Simulation summary

Cu5Ag2 [C2/m] was studied in DFT (r2SCAN), where its ħω_p (intraband, unscreened) equals 8.27 eV, its smallest principal Drude plasma energy ħω_p equals 8.05 eV, its plasmonic quality factor −ε1/ε2 at 633 nm equals 1.8, its total solar absorptance of an opaque surface equals 18 %, its T_vis of a 10 nm film equals 43 % and its width of the photon-energy range with hyperbolic dispersion equals 0.00 eV.
Within r2SCAN+rVV10, Th4SiPTe2 [P2/m] is found to have a ħω_p (intraband, unscreened) of 3.28 eV, a smallest principal Drude plasma energy ħω_p of 2.04 eV, a lowest volume plasmon energy Ep of 15.42 eV, a total solar absorptance of an opaque surface of 53 %, a T_vis of a 10 nm film of 54 % and a width of the photon-energy range with hyperbolic dispersion of 0.55 eV.
AlAu₃La₂ [No. 69] was studied in DFT (r2SCAN), where its ħω_p (intraband, unscreened) equals 3.84 eV, its lowest volume plasmon energy Ep equals 11.91 eV, its plasmonic quality factor −ε1/ε2 at 633 nm equals 0.70, its total solar absorptance of an opaque surface equals 36 %, its T_vis of a 10 nm film equals 39 % and its width of the photon-energy range with hyperbolic dispersion equals 0.00 eV.
NbMn4Ru [F-43m] was studied in DFT (r2SCAN), where its ħω_p (intraband, unscreened) equals 2.19 eV, its lowest volume plasmon energy Ep equals 10.02 eV, its total solar absorptance of an opaque surface equals 38 %, its T_vis of a 10 nm film equals 12 % and its ⟨ε2^inter⟩ (800–2500 nm) equals 49.
Within DFT (r2SCAN), AgMgPd₄ [No. 12] is found to have a ħω_p (intraband, unscreened) of 4.90 eV, a smallest principal Drude plasma energy ħω_p of 4.27 eV, a plasmonic quality factor −ε1/ε2 at 633 nm of 0.27, a total solar absorptance of an opaque surface of 37 %, a T_vis of a 10 nm film of 27 % and a width of the photon-energy range with hyperbolic dispersion of 0.00 eV.
AsCaSc [No. 139] was studied in DFT (r2SCAN), where its ħω_p (intraband, unscreened) equals 2.54 eV, its smallest principal Drude plasma energy ħω_p equals 1.12 eV, its lowest volume plasmon energy Ep equals 14.46 eV, its total solar absorptance of an opaque surface equals 67 %, its T_vis of a 10 nm film equals 62 % and its width of the photon-energy range with hyperbolic dispersion equals 0.17 eV.
Within DFT (r2SCAN), Ag₈Ca₃In [No. 160] is found to have a ħω_p (intraband, unscreened) of 3.91 eV, a smallest principal Drude plasma energy ħω_p of 3.61 eV, a lowest volume plasmon energy Ep of 9.15 eV, a plasmonic quality factor −ε1/ε2 at 633 nm of 1.3, a total solar absorptance of an opaque surface of 26 % and a T_vis of a 10 nm film of 40 %.
Within DFT (r2SCAN), AuPd₃Sr₄ [No. 25] is found to have a ħω_p (intraband, unscreened) of 3.31 eV, a smallest principal Drude plasma energy ħω_p of 3.08 eV, a lowest volume plasmon energy Ep of 6.27 eV, a plasmonic quality factor −ε1/ε2 at 633 nm of 0.10, a total solar absorptance of an opaque surface of 50 % and a T_vis of a 10 nm film of 38 %.
Within DFT (r2SCAN), GeY₂Zn₃ [No. 69] is found to have a ħω_p (intraband, unscreened) of 3.56 eV, a smallest principal Drude plasma energy ħω_p of 3.06 eV, a lowest volume plasmon energy Ep of 14.19 eV, a plasmonic quality factor −ε1/ε2 at 633 nm of 0.11, a total solar absorptance of an opaque surface of 46 % and a T_vis of a 10 nm film of 35 %.
AlCa₂Pd₂Zn [No. 72] was studied in DFT (r2SCAN), where its ħω_p (intraband, unscreened) equals 4.55 eV, its smallest principal Drude plasma energy ħω_p equals 2.60 eV, its lowest volume plasmon energy Ep equals 11.15 eV, its plasmonic quality factor −ε1/ε2 at 633 nm equals 0.79, its total solar absorptance of an opaque surface equals 27 % and its T_vis of a 10 nm film equals 38 %.
Within DFT (r2SCAN), C₃GeHf₄ [No. 194] is found to have a ħω_p (intraband, unscreened) of 4.54 eV, a smallest principal Drude plasma energy ħω_p of 4.10 eV, a lowest volume plasmon energy Ep of 20.25 eV, a total solar absorptance of an opaque surface of 47 %, a T_vis of a 10 nm film of 28 % and a width of the photon-energy range with hyperbolic dispersion of 0.00 eV.
Fe₃RuV₄ [No. 123] was studied in DFT (r2SCAN), where its ħω_p (intraband, unscreened) equals 4.19 eV, its lowest volume plasmon energy Ep equals 12.91 eV, its total solar absorptance of an opaque surface equals 39 %, its T_vis of a 10 nm film equals 19 %, its width of the photon-energy range with hyperbolic dispersion equals 0.00 eV and its ⟨ε2^inter⟩ (800–2500 nm) equals 41.
Within DFT (r2SCAN), AgS₄SrTe₂ [No. 121] is found to have a ħω_p (intraband, unscreened) of 2.85 eV, a smallest principal Drude plasma energy ħω_p of 2.63 eV, a lowest volume plasmon energy Ep of 17.53 eV, a plasmonic quality factor −ε1/ε2 at 633 nm of 0.53, a total solar absorptance of an opaque surface of 47 % and a T_vis of a 10 nm film of 42 %.
Within DFT (r2SCAN), AsSbU [No. 129] is found to have a ħω_p (intraband, unscreened) of 2.40 eV, a lowest volume plasmon energy Ep of 16.77 eV, a total solar absorptance of an opaque surface of 44 %, a T_vis of a 10 nm film of 25 % and a ⟨ε2^inter⟩ (800–2500 nm) of 35.
NS₂Sc₄ [No. 65] was studied in DFT (r2SCAN), where its ħω_p (intraband, unscreened) equals 3.02 eV, its smallest principal Drude plasma energy ħω_p equals 1.94 eV, its lowest volume plasmon energy Ep equals 12.84 eV, its plasmonic quality factor −ε1/ε2 at 633 nm equals 0.16, its total solar absorptance of an opaque surface equals 49 % and its T_vis of a 10 nm film equals 44 %.
Within DFT (r2SCAN), Sc₆SnZr [No. 123] is found to have a ħω_p (intraband, unscreened) of 1.97 eV, a lowest volume plasmon energy Ep of 13.94 eV, a plasmonic quality factor −ε1/ε2 at 633 nm of 0.21, a total solar absorptance of an opaque surface of 43 %, a T_vis of a 10 nm film of 30 % and a ⟨ε2^inter⟩ (800–2500 nm) of 39.